Computed values

- wurtzite CdSe, Mnᵢ center: r2SCAN+rVV10 nearest-neighbor Mn-Se distance (charge state +2) 2.59 Å, nearest-neighbor Mn-Se distance (charge state +1) 2.51 Å